First-principles data

[DFT-PBE] WNbVSi6 (space group P2), -0.8% uniaxial strain along [001]: computed Eg = 0.00 eV
[DFT-PBEsol] In2GaAlO6 (space group P-6m2): Hill-averaged shear modulus GH = 83.31 GPa, isotropic Young's modulus in the Voigt–Reuss–Hill (VRH) scheme = 218.3 GPa, single-crystal elastic constant C11 = 289.4 GPa, single-crystal elastic constant C12 = 152.6 GPa, single-crystal elastic constant C13 = 136.0 GPa
[r2SCAN+rVV10] HfSiN2 (space group P4/mmm): formation energy per atom = -0.72 eV/atom
[HSE06@PBE] KLiHI (space group P4mm): computed minimum direct band gap = 4.786 eV
[GW (G0W0@LDA)] hydrogen chloride (space group I4mm), P = 4 GPa: computed minimum direct band gap = 8.208 eV
[PET-OMAD-S (machine-learned potential)] In4GaAlP6 (space group P3m1): bulk modulus B = 70 GPa
[rev-vdW-DF2] VMoSeTe3 (space group P3m1), in the WMoSeTe3 lattice: average nearest-neighbor distance = 2.654 Å, mean distance d_avg of the 6 nearest atoms from the V site = 2.685 Å
[DFT (r2SCAN)] AgCuAl2 (space group P2/m), +1.2% biaxial strain parallel to (001): N(EF) = 0.278 states/eV per atom, average vF = 9.115 10⁵ m/s, strain energy Es = 1.772 meV per atom, mean in-plane normal stress in the tension-positive convention = 1.589 GPa
[HSEsol] Ba2TiSnO6 (space group P4/mmm): computed Eg = 3.17 eV
[r2SCAN+rVV10] WSeTe (space group Pm): electronic density of states near the Fermi level (within about 0.4 eV) = 0.259 states/eV per atom
[PET-OMat-S (machine-learned potential)] ordered IrGe0.25Si0.75 (space group Pm): formation energy per atom = -0.59 eV/atom
[DFT-PBE] Tl2BiSbTe4 (space group C2/m), uniaxial [100] strain of -0.75%: strain energy Es = 0.201 meV per atom, uniaxial stress (+ tensile, − compressive) = -0.207 GPa